Simulation summary

r2SCAN gives Ca2MnO3 (Immm) a largest spin moment on one atom of 4.481 μB and a median energy of the optical transitions of 8.890 eV.
DSH gives MnMgRb2F6 (P4/mmm) (remark: not the ground state) a largest spin moment on one atom of 4.723 μB.
HSE06 gives MoCrN2 (Cm) (on the lattice of CrNbN2) a largest spin moment on one atom of 3.072 μB.
HSE06 gives InRuO4 (P21/c) (+1.5% biaxial strain in the (001) plane) a largest spin moment on one atom of 2.125 μB.
HSE06 gives Sr3RuFe2O9 (P4/mmm) a largest spin moment on one atom of 3.890 μB.
HSEsol predicts that hexagonal tricobalt nitride (+0.8% biaxial strain in the (10-10) plane) has a largest spin moment on one atom of 1.472 μB.
HSE06 gives CrAgRb2I6 (P-3m1) a largest spin moment on one atom of 3.235 μB.
PBEsol predicts that FeBi2ScO6 (R-3) (remark: doubtful: the cells may be in different spin or electronic states, so their differences needn't come from the stated change) has a largest spin moment on one atom of 3.965 μB.
r2SCAN predicts that MoCdF6 (R-3) has a largest spin moment on one atom of 1.710 μB.
LDA predicts that MnSe (R-3m) has a largest spin moment on one atom of 4.373 μB.
HSE06 gives AgMnTiS4 (Imma) (+3% biaxial strain in the (001) plane, other dimensions held) a largest spin moment on one atom of 4.094 μB.
r2SCAN0 predicts that AlFeLa2O6 (C2/m) (+3% biaxial strain in the (001) plane) has a largest spin moment on one atom of 4.269 μB.